At the r²SCAN level, SnGe6Si (Pm) shows a lattice constant a of 7.055 Å, a lattice constant b of 4.069 Å, a lattice constant c of 7.063 Å and a β of the conventional cell of 109.5 °. At the r²SCAN level, a Pb substitutional on In (PbIn) (site 1 of 3) in Sr$_{2}$In$_{3}$ (C2/m, no. 12) (1 in 18) shows a density of states within about 0.4 eV of the Fermi level of 0.643 states/eV per atom. According to PBEsol, a (010)-oriented surface of CaRhBi (Pnma, no. 62) (9.3 Å film) has a work function of 3.6 eV. According to TM, a Hg substitutional on Ga (HgGa) (4-fold site) in Sr$_{2}$ZnGa$_{3}$Al$_{4}$ (P$\bar{4}$m2, no. 115) (1 in 12) (remark: doubtful: it includes the strain energy of another functional's geometry) has a substitution energy of 0.3 eV. At the PET-OMat-S (machine-learned potential) level, a W substitutional on Ti (WTi) in TiCoNiGa (F$\bar{4}$3m, no. 216) (1 in 8) shows a substitution energy of 1.8 eV. At the r²SCAN level, a neutral W-on-Ru antisite defect (WRu) (next to 8 Ru, 2 Ta and 2 W) in TaWRu$_{6}$ (P4/mmm, no. 123) (32-atom cell) shows a mean outward shift of the defect site's first shell of neighbours of 0.024 Å and a largest shift of a host atom of 0.096 Å. At the r²SCAN level, monoclinic InAlGa₃Sb₅ (Cm) shows a density of 5.277 g/cm³, a mean distance to the nearest neighbour of 2.675 Å, a lattice constant a of 22.88 Å, a lattice constant b of 4.405 Å, a lattice constant c of 6.229 Å and a β of the conventional cell of 105.8 °. At the SCAN+rVV10 level, Co$_{7}$Cu (R$\bar{3}$m, no. 166) shows a density of states within about 0.4 eV of the Fermi level of 0.664 states/eV per atom, a spin polarisation near the Fermi level of -60.19 % and a largest spin moment on one atom of 1.856 μB. According to r2SCAN+D3(BJ), a two-dimensional (2D) nanosheet of Li$_{2}$HfCl$_{6}$ (R$\bar{3}$, no. 148) (2 layers) has a cleavage energy of 0.2 J/m². According to HSEsol, SrSc2In3 (P4/mmm) has a density of states within about 0.4 eV of the Fermi level of 0.492 states/eV per atom. At the r²SCAN level, a (110)-oriented surface of ZnHfN$_{2}$ (I$\bar{4}$2d, no. 122) (9.9 Å film) shows an electron affinity of 2.5 eV. At the HSE06 level, NaCu3ZrTeSeS2 (Cm) shows a calculated band gap of 2.4 eV. According to rMS-RPBEl, the (100) surface of Rh4Co5 (I4/mmm) (7.7 Å film) (remark: doubtful: it includes the strain energy of another functional's geometry) has a surface energy of 2.3 J/m². According to r2SCAN+D3(BJ)-ATM, AuCu$_{2}$Zn (I4/mmm, no. 139) has a density of states within about 0.4 eV of the Fermi level of 0.281 states/eV per atom. According to rev-vdW-DF2, monoclinic Al1 Ga4 In1 S5 Se1 (Cm) has a hole mass (harmonic mean over directions) of 0.353 m_e and an energy of mixing from In2Ga4SeS5 and Al2Ga4SeS5 in the Cm structure of -0.464 meV/atom. At the HSE06 level, NaLiPo2Se2S2 (F222) (remark: doubtful: it includes the strain energy of another functional's geometry) shows an energy of mixing from NaPoSeS and LiPoSeS in the I-4m2 structure of 1.983 meV/atom. According to HLE17, a (010)-oriented surface of Sc$_{2}$Zr$_{2}$O$_{7}$ (C2/m, no. 12) (13.3 Å film) has an electron affinity of 4.3 eV. At the r²SCAN level, a neutral Zn-on-Mg antisite defect (ZnMg) (site 2 of 3) in Mg$_{3}$CdZn$_{4}$O$_{8}$ (P3m1, no. 156) (48-atom cell) shows a mean outward shift of the defect site's first shell of neighbours of 0.010 Å and a largest shift of a host atom of 0.017 Å. According to rVV10, Ga$_{8}$TeSe$_{5}$S$_{2}$ (P1, no. 1) has a lattice constant a of 3.844 Å, a lattice constant b of 6.636 Å and a lattice constant c of 16.60 Å. According to HSE06, a (100)-oriented surface of Y$_{2}$IrNi (P2$_{1}$/m, no. 11) (15.6 Å film) has a calculated band gap of 0.0 eV. According to PBEsol, a (110)-oriented surface of MgLa$_{2}$Zn (Fm$\bar{3}$m, no. 225) (5.4 Å film) has a density of states within about 0.2 eV of the Fermi level of 1.593 states/eV per atom. According to HSE06, a neutral Al-on-Cu antisite in CoCuAl2 (Fm-3m) (32-atom cell, from the pure elements) (remark: doubtful: it includes the strain energy of another functional's geometry) has a formation energy of 0.6 eV. At the mBEEF level, a neutral Ge vacancy in Pd2Ge (I4/mmm) (24-atom cell, Pd-rich) (remark: doubtful: it includes the strain energy of another functional's geometry) shows a formation energy of 0.7 eV. According to r2SCAN+SOC, a (010)-oriented surface of Ir$_{2}$Al$_{8}$Ge (C2/m, no. 12) (14.2 Å film) (remark: doubtful: it includes the strain energy of another functional's geometry) has a surface energy of 1.3 J/m². At the v2-sregTM level, a (0001)-oriented surface of MgNi$_{3}$ (P6$_{3}$/mmc, no. 194) (8.2 Å film) shows a work function of 4.5 eV. According to HSE06, a slab cut parallel to the (001) plane of CoSe$_{2}$ (about 10 Å thick) has a calculated band gap of 0.0 eV. According to BEEF-vdW, a (10$\bar{1}$0)-oriented surface of ScNiSn (P$\bar{6}$2m, no. 189) (6.2 Å film) (remark: doubtful: it includes the strain energy of another functional's geometry) has a surface energy of 1.4 J/m². At the r²SCAN level, a C substitutional on N (CN) (next to 1 Mo and 5 Ta) in Ta$_{3}$MoN$_{4}$ (P2/m, no. 10) (1 in 16) shows a density of states within about 0.4 eV of the Fermi level of 0.322 states/eV per atom. According to r²SCAN, Ba5GaSi2 (I4/mcm) has a density of states within about 0.4 eV of the Fermi level of 0.835 states/eV per atom. According to WC, Y$_{2}$VAsO$_{8}$ (I$\bar{4}$m2, no. 119) has a mean electron effective mass of 2.15 electron masses. At the optB86b-vdW level, a sheet of HfTaS2TeSe shows a density of states within about 0.4 eV of the Fermi level of 0.405 states/eV per atom. At the LDA level, CuAgZnGeSe$_{4}$ (C2, no. 5) shows a calculated band gap of 0.0 eV.